Calculated properties

crystal; symmetry; case; functional; remark; result
ordered In0.5Al0.5Sb; P3m1; -; DFT-LDA; -; elastic Debye temperature 240.4 K
CrLaO3; Pm-3m; on the lattice of LaVO3; GGA-PBEsol; -; net magnetic moment 0.6 μB/atom
SbFeSe3; R3; +1.6% uniaxial strain along [11-20]; SevenNet-0 (machine-learned potential); -; "energy relative to the unstrained cell 0.908 meV/atom; uniaxial stress, positive in tension 0.843 GPa"
InCo4AuS8; F-43m; at 4 GPa; PET-OMat-S+D3(BJ) (machine-learned potential); -; volume 16 Å³/atom
Ga4Pt4YLa; P4mm; at 4 GPa; r²SCAN; -; calculated band gap 0.0 eV
InAgLa6; P-6m2; -; GGA-PBEsol; -; elastic constant C44 9.18 GPa
V4BiAgO12; P-1; -; PBE+U; -; volume 15 Å³/atom
ReW3S6Se2; P3m1; -; GFN1-xTB (tight binding); doubtful: it relaxed to a cell whose proportions differ from the given one's by over 8%; volume 18 Å³/atom
NiRu3GeSi2; Pnma; -; GGA-PBE; -; "lattice constant a 5.096 Å; lattice constant b 4.068 Å; lattice constant c 17.40 Å"
GaInNAs; R3m; +1% uniaxial strain along [0001]; GGA-PBE; -; mean transverse strain -0.214 %
Ag2H; P-3m1; -; SevenNet-0 (machine-learned potential); -; volume 13 Å³/atom
ordered CoGe0.5Si0.5; P4/mmm; at 8 GPa; PET-OMat-S (machine-learned potential); -; volume 11 Å³/atom
ZnC6; P6/mmm; on the lattice of AgC6; r²SCAN+rVV10; doubtful; density of states within about 0.2 eV of the Fermi level 0.029 states/eV per atom
BiTaK2O6; Fm-3m; -; HSE06@PBE; -; calculated band gap 2.4 eV
ordered Mg0.5Cd0.5Se; P3m1; -; DFT-LDA; -; "elastic constant C33 81.45 GPa; elastic constant C44 13.22 GPa"
ZrGeSb; P4/nmm; -; GGA-PBE; -; volume 22 Å³/atom